orthorhombic molybdenum diphosphide [Cmc21, no. 36]; r2SCAN; volume per atom 14.8 Å^3/atom
Al7Ge33 [P-3]; r2SCAN; volume per atom 22.3 Å^3/atom
monoclinic Rb2PdGeO4 [P21, no. 4]; r2SCAN; volume per atom 17.8 Å^3/atom
monoclinic palladium ruthenium iridium telluride PdRuIr2Te8 [P21/m, no. 11]; r²SCAN+rVV10; volume per atom 24.1 Å^3/atom